Computed values

crystal, system, method, remark, frozen-geometry removal energy E_rem of neutral F [eV]
pristine W(110) after an uptake of 3.5 F atoms nm⁻², "recoil ejection of F from the surface, topmost F, bonded to 2 W atoms of the slab, initial velocity along the outward normal, 0.85 nm² supercell, T = 0 K", PBEsol on r²SCAN geometries, the same calculation in r2SCAN missed its lab check on differences between elements' cohesive energies, 5.58